Calculations on the reaction Hf(NMe2)4 → C8H23HfN4* + H* (by C-H scission; Hf(NMe2)4 = tetrakis(dimethylamido)hafnium) at a full inhibitor layer of (dimethylamino)dimethyl(3,3,3-trifluoropropyl)silane (bound by SiMe2(C2H4CF3)(NMe2) → SiC6H13NF3* + CH3*; 1.3 per nm²) on clean W(110) surface (supercell area 1.48 nm², p$_{gas}$ = 10 Pa) with transition-state theory on rev-vdW-DF2//r²SCAN+rVV10 (remark: not checked against measurements; an unconfirmed saddle; assumes that the H is carried off; the inhibitors move aside, over an unknown barrier; with estimated vibrations) yield a log10 of the net rate per site in s⁻¹, ignoring competing reactions (150 °C) of -1.4, a log10 of the net rate per site in s⁻¹, ignoring competing reactions (250 °C) of -2.4 and a log10 of the net rate per site in s⁻¹, ignoring competing reactions (350 °C) of -3.1.
With transition-state theory on rev-vdW-DF2//r²SCAN+rVV10, we obtain for the reaction [C6H6N]* + HfCl4 → Cl* + [C6H6N]HfCl3* at a full inhibitor layer of aniline (bound by aniline → C6H6N* + ½ H2; 3.7 per nm²) on bare Cu(110) (1.08 nm² cell, gas at 10 Pa) (remark: not checked against measurements; the product can fall back, so it assumes a further step that takes 1 s; the top may be a constrained point on the way into the layer; with estimated vibrations) a log10 of the net rate per site in s⁻¹, ignoring competing reactions (150 °C) of -8.7, a log10 of the net rate per site in s⁻¹, ignoring competing reactions (250 °C) of -9.4 and a log10 of the net rate per site in s⁻¹, ignoring competing reactions (350 °C) of -9.8.
Calculations on the reaction HfCl4 → HfCl3* + Cl* at a full inhibitor layer of p-toluidine (bound by toluidine → C7H8N* + ½ H2; 1.9 per nm²) on clean Ru(0001) surface (supercell area 1.57 nm², p$_{gas}$ = 10 Pa) with transition-state theory on optB88-vdW//r²SCAN+rVV10 (remark: not checked against measurements; an unconfirmed saddle; the inhibitors move aside, over an unknown barrier; the product can fall back, so it assumes a further step that takes 1 s; the top may be a constrained point on the way into the layer; with estimated vibrations) yield a log10 of the net rate per site in s⁻¹, ignoring competing reactions (150 °C) of 2.7, a log10 of the net rate per site in s⁻¹, ignoring competing reactions (250 °C) of -0.3 and a log10 of the net rate per site in s⁻¹, ignoring competing reactions (350 °C) of -2.4.
With transition-state theory on optB88-vdW//r²SCAN+rVV10, we obtain for the reaction Ru(PhEt)(Et-chd) → Ru(PhEt)* + Et-chd (Ru(PhEt)(Et-chd) = (1-ethyl-1,4-cyclohexadiene)(ethylbenzene)ruthenium) at a full inhibitor layer of bis(dimethylamino)dimethylsilane (bound by SiMe2(NMe2)2 + H* → SiC4H12N* + C2H7N; 0.7 per nm²) on model SiOCH: methylated a-SiO$_2$, 2.8 Si-CH$_3$ nm⁻², 1.4 OH nm⁻² (supercell area 1.45 nm², p$_{gas}$ = 10 Pa) (remark: not checked against measurements; a spectator ligand has slipped on or left its metal; no saddle was found; one patch of a glass that a learned potential made; the products lie above the transition state; the slab may have a lower form; with estimated vibrations) a log10 of the net rate per site in s⁻¹, ignoring competing reactions (150 °C) of -32.8, a log10 of the net rate per site in s⁻¹, ignoring competing reactions (250 °C) of -25.7 and a log10 of the net rate per site in s⁻¹, ignoring competing reactions (350 °C) of -20.9.